First-principles data

Calculations on Zr<sub>5</sub>Cd<sub>2</sub>C<sub>3</sub> (R-3m) with GGA-PBEsol yield a frequency of the lowest Γ-point optical mode (negative values denote imaginary frequencies) of 26.41 1/cm.
With SevenNet-0 (machine-learned potential), we obtain for NaFeHfTe4 (Cm) a frequency of the lowest Γ-point optical mode (negative values denote imaginary frequencies) of 48.20 1/cm.
Calculations on TiV<sub>5</sub>Mo<sub>2</sub> (I4/mmm) with GGA-PBEsol yield a frequency of the lowest Γ-point optical mode (negative values denote imaginary frequencies) of 148.7 1/cm.
With GGA-PBEsol, we obtain for La<sub>2</sub>Co<sub>17</sub> (R-3m) a frequency of the lowest Γ-point optical mode (negative values denote imaginary frequencies) of 84.66 1/cm.
Calculations on C4H9Cl2F3O3PTeSb (P21/c) with SevenNet-l3i5+D3(BJ) (machine-learned potential) yield a frequency of the lowest Γ-point optical mode (negative values denote imaginary frequencies) of 18.50 1/cm.
Calculations on Zn<sub>2</sub>SnSiO<sub>6</sub> (R3) with SevenNet-0 (machine-learned potential) yield a frequency of the lowest Γ-point optical mode (negative values denote imaginary frequencies) of 104.1 1/cm.
Calculations on Y2Cu2S5 (P42/m) with r²SCAN yield a frequency of the lowest Γ-point optical mode (negative values denote imaginary frequencies) of 32.91 1/cm.
Calculations on YGaSn (P6/mmm) with SevenNet-0 (machine-learned potential) (remark: doubtful: it relaxed to a cell whose proportions differ from the given one's by over 8%) yield a frequency of the lowest Γ-point optical mode (negative values denote imaginary frequencies) of -85.72 1/cm.
Calculations on C<sub>4</sub>H<sub>6</sub>I<sub>2</sub>N<sub>2</sub>Zn (Cmcm) (pressure: 0.5 GPa) with SevenNet-0+D3(BJ) (machine-learned potential) yield a frequency of the lowest Γ-point optical mode (negative values denote imaginary frequencies) of -28.74 1/cm.
Calculations on WNi7 (P-6m2) with PET-OMat-S (machine-learned potential) yield a frequency of the lowest Γ-point optical mode (negative values denote imaginary frequencies) of 110.4 1/cm.
Calculations on PtNiCu<sub>3</sub>Al<sub>5</sub> (Cm) with PET-OMat-S (machine-learned potential) yield a frequency of the lowest Γ-point optical mode (negative values denote imaginary frequencies) of 84.02 1/cm.
Calculations on Au<sub>6</sub>Pd<sub>2</sub>Sn<sub>3</sub>Sb (Pmm2) with MACE-MPA-0 (machine-learned potential) yield a frequency of the lowest Γ-point optical mode (negative values denote imaginary frequencies) of -37.17 1/cm.